Calculated properties

crystal  space group  theory  highest mode slope [cm-1/GPa]  highest mode Gruneisen parameter  least Gruneisen parameter of modes from 50 cm-1  bulk modulus [GPa]
monoclinic lutetium pyrogermanate (Lu2Ge2O7)  C2/m  r2SCAN meta-GGA  5.1  0.72  -9.9  139
orthorhombic MgV2O5  Cmcm  r²SCAN+U  3.8  0.41  -2.4  108